- tetragonal RuRh2 (space group I4/mmm), (103) surface plane: r2SCAN meta-GGA surface energy 2.45 J m-2
- orthorhombic YPdSn (space group Pnma), (101) surface plane: RPBE adsorption energy of atomic hydrogen at the GGA-RPBE level -0.39 eV
- orthorhombic AuAsI (space group Cmcm): r2SCAN+rVV10 mean atomic volume 29.1 Å^3/atom
- Ir (iridium): r2SCAN+rVV10 incompressibility 392 GPa; vs experimental value: bulk modulus 355 GPa (fcc, 300 K)
- 1T-hafnium(IV) selenide, (0001) surface plane: r2SCAN+rVV10 surface energy 0.16 J m-2
- trigonal BaMg2Sb2 (space group P-3m1): r2SCAN meta-GGA r2SCAN high-frequency relative permittivity 8.78
- rhombohedral Bi2SbSe (space group R-3m): r2SCAN+rVV10 mean atomic volume 29.6 Å^3/atom
- tetragonal ScZrN2 (space group P4/mmm), (110) surface plane: RPBE (remark: on (110), O next to Zr, H to N and Zr) dissociation barrier of adsorbed H2O (RPBE) 0.17 eV, DFT-RPBE transition state energy for dissociative chemisorption of H2O -0.14 eV
- farringtonite (magnesium orthophosphate): r2SCAN+U, scaled to measurement r²SCAN+U emission energy Eem of Mn²⁺ 1.96 eV
- hexagonal Mn3N (space group P6_322): r2SCAN meta-GGA ΔHf -0.34 eV atom⁻¹; vs experimental value: Mn3N (phase not stated): formation enthalpy -31.2 kcal/mol, or -0.338 eV/atom (298 K)
- Sr2Mg12Pt7 (space group P-6), compare: mixture: LDA against the same mixture relaxed again LDA energy relative to the mixture of competing phases 8 meV per atom
- orthorhombic Y3Ag3Ga8 (space group Immm), (012) surface plane: DFT (PBEsol) surface energy 1.16 J m-2
- cubic ordered Ba0.25Sr0.75 (space group Pm-3m): r2SCAN meta-GGA mean atomic volume 60.3 Å^3/atom
- orthorhombic ordered Hg0.25Zn0.75O (space group Pmn2_1): r2SCAN meta-GGA incompressibility 134 GPa
- orthorhombic Mg2GeO4 (magnesium orthogermanate) (space group Pnma): HSE06 hybrid DFT calculated E_gap 5.45 eV; vs experimental value: Mg2GeO4 (spinel, Fd-3m): optical gap 5.1 eV (film, spectroscopic ellipsometry)
- triclinic ordered GeSe0.25S0.75 (space group P-1): r2SCAN+D4 modulus of rigidity 21 GPa, Young's modulus of elasticity 51 GPa